DFT results

Within dielectric-dependent r2SCAN hybrid on r2SCAN geometries, C_As at the Ga core of the 30° Shockley partial dislocation in cubic gallium arsenide in F-43m, no. 216 (Burgers vector 1/6⟨112⟩, line along ⟨110⟩, glide plane (111), core structure: glide set, with its core atoms paired along the line, one defect per 16.0 Å of line) (remark: the same calculation in r2SCAN missed its lab check in Si; includes the potential of a charged line, which depends on the cell) is found to have a binding energy to the dislocation (positive = attractive) for a mid-gap Fermi level, charge state +1 at the core and -1 in the bulk of 0.26 eV.
Within DFT (r2SCAN), indium on the silicon site at the undissociated screw dislocation in cubic silicon in Fd-3m, no. 227 (Burgers vector 1/2⟨110⟩, line along ⟨110⟩, core structure: glide set, reconstructed with a double period, one defect per 15.4 Å of line) (remark: this method missed its lab check) is found to have a defect–dislocation interaction energy at defect charge q = -1, with attraction counted as positive of 0.54 eV and a defect–dislocation interaction energy at defect charge q = 0, with attraction counted as positive of 0.72 eV.
Substitutional Sb (Rh site) at the 1/2⟨110⟩ dislocation of 60° character in cubic rhodium in Fm-3m, no. 225 (Burgers vector 1/2⟨110⟩, line along ⟨110⟩, glide plane (111), one defect per 8.0 Å of line) was studied in DFT-PBEsol (remark: the same calculation in r2SCAN missed its lab check in other metals), where its dislocation binding energy Eb (Eb > 0 means attraction) equals 0.65 eV.
Substitutional Ti on the Si site at the Si-core 30° Shockley partial in the basal plane of hexagonal silicon carbide in P63mc, no. 186 (4H polytype, Burgers vector 1/3⟨1-100⟩, line along ⟨11-20⟩, glide plane (0001), core structure: glide set, with its core atoms paired along the line, one defect per 12.3 Å of line) was studied in DFT (r2SCAN) (remark: this method missed its lab check in Si), where its binding energy to the dislocation (positive = attractive) at a Fermi level 0.44 eV above the VBM equals 0.63 eV and its binding energy to the dislocation (positive = attractive) at a Fermi level 2.44 eV above the VBM equals 0.75 eV.
Within DFT (r2SCAN), substitutional B on the C site at the interstitial-type Frank partial dislocation in cubic carbon in Fd-3m, no. 227 (Burgers vector 1/3⟨111⟩, line along ⟨110⟩, fault plane (111), core structure: 5/7 ring, with every atom fourfold, one defect per 10.1 Å of line) (remark: this method missed its lab check in Si) is found to have a defect–dislocation interaction energy at defect charge q = -1, with attraction counted as positive of 1.08 eV.
Iridium solute on a ruthenium site at an edge ⟨a⟩ dislocation on the basal plane of hexagonal ruthenium in P63/mmc, no. 194 (Burgers vector 1/3⟨11-20⟩, line along ⟨1-100⟩, glide plane (0001), one defect per 9.3 Å of line) was studied in RPBE on PBEsol geometries (remark: the same calculation in r2SCAN missed its lab check in other metals), where its dislocation binding energy Eb (Eb > 0 means attraction) equals 0.06 eV.
Within dielectric-dependent r2SCAN hybrid on r2SCAN geometries, the vacancy on the N sublattice near the core of the pure-screw threading dislocation with b = [0001] in hexagonal gallium nitride in P63mc, no. 186 (Burgers vector [0001], line along [0001], lowest core structure found, one defect per 10.4 Å of line) (remark: the same calculation in r2SCAN missed its lab check in Si) is found to have a defect–dislocation interaction energy at defect charge q = +1, with attraction counted as positive of 3.22 eV.
Within DFT-PBEsol, substitutional Ag on the W site at the 1/2⟨111⟩ 71° mixed dislocation in cubic tungsten in Im-3m, no. 229 (Burgers vector 1/2⟨111⟩, line along ⟨111⟩, glide plane (110), one defect per 8.2 Å of line) (remark: the same calculation in r2SCAN missed its lab check) is found to have a dislocation binding energy Eb (Eb > 0 means attraction) of 1.07 eV.
Within r2SCAN on PBEsol geometries, Cl on an interstitial site at the 1/2⟨111⟩ dislocation of screw character in cubic molybdenum in Im-3m, no. 229 (Burgers vector 1/2⟨111⟩, line along ⟨111⟩, one defect per 8.1 Å of line) (remark: this method missed its lab check in other metals) is found to have a dislocation binding energy Eb (Eb > 0 means attraction) of 3.51 eV.
Boron on the germanium site at the undissociated screw dislocation in cubic germanium in Fd-3m, no. 227 (Burgers vector 1/2⟨110⟩, line along ⟨110⟩, core structure: glide set, reconstructed with a double period, one defect per 16.1 Å of line) was studied in DFT (r2SCAN) (remark: this method missed its lab check in Si), where its binding energy to the dislocation (positive = attractive) at a Fermi level 0.05 eV above the VBM equals 0.07 eV and its binding energy to the dislocation (positive = attractive) at a Fermi level 0.15 eV above the VBM equals 0.07 eV.
S on Cu's site at the 1/2⟨110⟩ 60° dislocation in Cu in Fm-3m (Burgers vector 1/2⟨110⟩, line along ⟨110⟩, glide plane (111), one defect per 7.6 Å of line) was studied in DFT-PBEsol (remark: the same calculation in r2SCAN missed its lab check), where its dislocation binding energy Eb (Eb > 0 means attraction) equals 0.25 eV.
B on an interstitial site at the 90° (edge) 1/2⟨110⟩ dislocation in cubic iridium in Fm-3m, no. 225 (Burgers vector 1/2⟨110⟩, line along ⟨112⟩, glide plane (111), one defect per 9.4 Å of line) was studied in DFT-PBEsol (remark: the same calculation in r2SCAN missed its lab check in other metals), where its dislocation binding energy Eb (Eb > 0 means attraction) equals 1.63 eV.
P on Ta's site at the 1/2⟨111⟩ screw dislocation in Ta in Im-3m (Burgers vector 1/2⟨111⟩, line along ⟨111⟩, one defect per 8.5 Å of line) was studied in RPBE on PBEsol geometries (remark: the same calculation in r2SCAN missed its lab check), where its dislocation binding energy Eb (Eb > 0 means attraction) equals 0.89 eV.